First-principles data

## Si at the coherent Rh(111)/Ru(0001) interface, most stable site, one solute atom per 0.75 nm², matched at 1:1 surface cells, rotated by 0°, Ru strained by -0.6% and -0.6%
DFT (r2SCAN) results
remark: an idealized interface, with no sites tried inside the Ru
shortest Si-Rh distance from the solute: 2.64 Å
Bader charge of the Si solute: 0.62 e
Voronoi volume of the Si solute: 13.4 Å³

## interfacial Si in the Rh(111)/Al2O3(0001) coincidence interface (alpha polymorph of Al2O3, Al-terminated), most stable site, one solute atom per 0.75 nm², matched at 3:1 surface cells, rotated by 30°, Al2O3 strained by -2.2% and -2.2%
DFT (r2SCAN) results
remark: an idealized interface, with no sites tried inside the Al2O3; the host has moments that may be an artifact
shortest Si-Rh distance from the solute: 2.58 Å
Bader charge of the Si solute: 0.75 e
Voronoi volume of the Si solute: 13.1 Å³

## Si substituting for Rh at the Σ3 (111)[1-10] symmetric tilt grain boundary in CsCl-type RhAl, most stable site, one solute atom per 0.61 nm²
DFT (r2SCAN) results
shortest Si-Rh distance from the solute: 2.35 Å
shortest Si-Al distance from the solute: 2.64 Å
Voronoi volume of the Si solute: 14.1 Å³

## Si at the fcc Rh Σ9 (221)[1-10] symmetric tilt GB, most stable site, one solute atom per 0.87 nm²
DFT (r2SCAN) results
shortest Si-Rh distance from the solute: 2.36 Å
Bader charge of the Si solute: 0.87 e
Voronoi volume of the Si solute: 12.7 Å³